DFT-r2SCAN run on SrMg4O5 (space group C2/m) finished: ρ = 3.908 g/cm³, average nearest-neighbor distance ⟨dNN⟩ = 2.108 Å, lattice constant a = 10.15 Å, b-axis length = 3.061 Å, c-axis length = 8.055 Å, interaxial angle β in the conventional cell = 115.9 deg
MACE-MPA-0 (machine-learned potential) run on Ta3TiMo2 (space group P4/mmm) finished: VRH shear modulus G = 60.40 GPa, Young's modulus (Voigt–Reuss–Hill average) = 164.6 GPa, C11 = 351.9 GPa, C12 = 139.5 GPa, C13 = 137.2 GPa, C33 = 281.4 GPa
DFT-r2SCAN run on ScBr2Cl (space group #1) (remark: doubtful: it includes the strain energy of another functional's geometry) finished: enthalpy of mixing ΔH_mix from the R-3 end members ScBr3 and ScCl3 = 2.396 meV/atom
DFT-HSE06 run on Sr8RuIr3 (space group #221) finished: calculated bandgap = 0.00 eV
HSE12 run on Mn2PtGe (space group P4/mmm) finished: atomic volume = 15.7 Å^3/atom
DFT-r2SCAN run on In4Al2N5As (space group #156) finished: ρ = 5.813 g/cm³, average nearest-neighbor distance ⟨dNN⟩ = 2.070 Å, lattice constant a = 3.532 Å, c-axis length = 17.40 Å, average of the 4 shortest interatomic distances from the As site = 2.417 Å
DFT-PBEsol run on LiCuAl2Se4 (space group #121) finished: atomic volume = 21.8 Å^3/atom
PET-OMat-S (machine-learned potential) run on LuLi2GaS4 (space group I-4) (remark: without LO-TO splitting) finished: highest phonon wavenumber at q = 0 (without LO–TO splitting) = 342 cm⁻¹
evGW@r2SCAN run on CdCN2 (space group #12) finished: calculated bandgap = 4.23 eV
PET-MAD-S 1.6 (machine-learned potential) run on Ge3Si (space group #51), +3% equibiaxial strain in (010) finished: energy difference ΔE with respect to the unstrained lattice = 18.17 meV/atom, half-trace of the in-plane stress tensor (compression negative) = 4.199 GPa
DFT-PBEsol run on Sr2IrNiO6 (space group Fm-3m) finished: atomic volume = 11.8 Å^3/atom
PET-MAD-S 1.6 (machine-learned potential) run on Mg3Hg2Te5 (space group #160), 4 GPa (remark: without LO-TO splitting) finished: highest phonon wavenumber at q = 0 (without LO–TO splitting) = 311 cm⁻¹
DFT-r2SCAN run on MgV4InN2 (space group #187) finished: phonon-limited basal-plane resistivity at room temperature = 36.92 uOhm cm, phonon-limited electrical resistivity ρc at room temperature = 63.89 uOhm cm, electron-phonon mass enhancement parameter λ = 0.516, mean free path of electrons at room temperature = 2.895 nm
B3LYP+SOC run on MgB2SeS3 (space group #8) (remark: doubtful: it includes the strain energy of another functional's geometry) finished: enthalpy of mixing ΔH_mix from the I4/m end members MgB2S4 and MgB2Se4 = 3.999 meV/atom
HISS run on CuAl3 (space group #11) finished: calculated bandgap = 0.00 eV
vdW-DF3-opt2 run on rock salt InSe, +2.25% equibiaxial strain in (001) finished: density of electronic states g(E) within roughly 0.2 eV on either side of the Fermi level = 0.482 states/eV per atom, average electron speed at the Fermi level = 8.175 10⁵ m/s
r2SCAN+SOC run on RuAl7 (space group #47) finished: atomic volume = 15.1 Å^3/atom
PET-OMat-S (machine-learned potential) run on ZrSn (space group #63) finished: atomic volume = 23.4 Å^3/atom
DFT-HSE06 run on TaZrV2N4 (space group #25) finished: density of electronic states g(E) within roughly 0.2 eV on either side of the Fermi level = 0.378 states/eV per atom
DFT-r2SCAN run on Al5PBi2Sb2 (space group Imm2) finished: atomic volume = 28.4 Å^3/atom
DFT-PBEsol run on BaMg2Sb2O8 (space group R-3) finished: hole eff. mass (directional harmonic avg.) = 1.551 m_0, VRH shear modulus G = 32.01 GPa, Young's modulus (Voigt–Reuss–Hill average) = 79.05 GPa, C11 = 146.4 GPa, C12 = 61.31 GPa
r2SCAN+D3(BJ)-ATM run on MgCd2WO6 (space group R3), at 5 GPa finished: mean high-frequency relative permittivity = 4.949, n∞ (orientational average) = 2.224, double refraction (ne − no) = -0.026
SevenNet-0 (machine-learned potential) run on Pt2Zn2Ga (space group P-3m1) finished: softest optical mode frequency at q = 0 (negative if unstable) = 71.58 cm⁻¹
DFT-PBEsol run on La3PS2 (space group #12) finished: atomic volume = 25.2 Å^3/atom
PET-OMAD-S (machine-learned potential) run on VPd7 (space group I4/mmm), +2% uniaxial strain along [110] finished: softest optical mode frequency at q = 0 (negative if unstable) = 106.8 cm⁻¹
DFT-HSE06 run on YFe2Ga2C (space group #123), -1.5% equibiaxial strain in (001) finished: atomic volume = 13.1 Å^3/atom
EAM (force field) run on Ti2TaAl5 (space group #139) finished: softest optical mode frequency at q = 0 (negative if unstable) = 82.00 cm⁻¹
DFT-r2SCAN run on Bi2SO6 (space group #68) finished: εs = 65.8
DFT-r2SCAN run on HfNiP (space group P-6m2), -2.4% biaxial strain in the (0001) plane finished: calculated bandgap = 0.00 eV
PET-OMat-S (machine-learned potential) run on Zr2GaN (space group #166) (remark: without LO-TO splitting) finished: highest phonon wavenumber at q = 0 (without LO–TO splitting) = 502 cm⁻¹
optB86b-vdW run on Sc4P3Se (space group #139) finished: density of electronic states g(E) within roughly 0.2 eV on either side of the Fermi level = 0.238 states/eV per atom
DFT-PBEsol run on In2SeBr3Cl (space group Fmm2) finished: atomic volume = 31.9 Å^3/atom